1. YGa2AlN4 in I-4: r²SCAN density 5.132 g/cm³, mean distance to the nearest neighbour 1.970 Å, lattice constant a 4.691 Å, lattice constant c 9.154 Å, mean distance from the Y site to its 4 nearest neighbours 2.217 Å
2. Ag10InSn in C2/m, +3% biaxial strain in the (001) plane, other dimensions held: PBEsol lowest optical phonon at the zone centre (negative if imaginary) 39.65 cm⁻¹
3. As1 Ge1 V1 in I4mm: TM (remark: doubtful: the cell isn't fully relaxed) energy of formation -0.36 eV per atom
4. ordered Hf₀.₂Zr₀.₈S₂ in C2/m: rVV10 lowest optical phonon at the zone centre (negative if imaginary) 52.13 cm⁻¹
5. rubidium lithium cadmium telluride (RbLiCdTe₂) in I4̄m2, in the unit cell of RbLiMgTe₂: PBEsol+D3(BJ) computed smallest direct gap 1.343 eV
6. HgIn4Sb4S in R3m: HSE06 computed smallest direct gap 0.159 eV
7. hafnium titanium carbide (HfTi₂C) in Cmmm: MVS density of states within about 0.2 eV of the Fermi level 0.628 states/eV per atom, mean Fermi velocity 3.296 10⁵ m/s
8. GaB2NSb2 in P3m1: PBEsol (remark: without LO-TO splitting) top optical phonon 880 cm⁻¹
9. pyrochlore La2Hf2O7 in Fd-3m: r²SCAN density 7.932 g/cm³, mean distance to the nearest neighbour 2.156 Å, lattice constant a 10.77 Å, mean distance from the La site to its 8 nearest neighbours 2.565 Å [lab value: density 7.84 g/cm³ (pyrochlore), a = 10.78 Å (pyrochlore)]
10. Pd3Au in I4/mmm: r2SCAN+SOC density of states within about 0.2 eV of the Fermi level 1.452 states/eV per atom, mean Fermi velocity 2.474 10⁵ m/s
11. Co4NbV3 in I4/mmm: HSEsol computed band gap 0.00 eV
12. Ca3MgO4 in Cmmm, -0.8% uniaxial strain along [001]: HSE06 computed band gap 5.57 eV
13. chromium copper selenide (CrCu₃Se₄) in P4̄3m: optB86b-vdW+SOC density of states within about 0.4 eV of the Fermi level 0.337 states/eV per atom, largest spin moment on one atom 1.349 μB, largest orbital moment on one atom, in size 0.014 μB
14. silver tetrachloroaurate in C2/c: rVV10 lowest optical phonon at the zone centre (negative if imaginary) 28.31 cm⁻¹
15. calcium platinum hydride (Ca₂PtH₄) in I4/mmm: BEEF-vdW mean electron mass 0.20 electron masses
16. intermetallic RuCu₈ in I4/mmm, under 9 GPa: PET-MAD-S 1.6 (machine-learned potential) lowest optical phonon at the zone centre (negative if imaginary) 146.2 cm⁻¹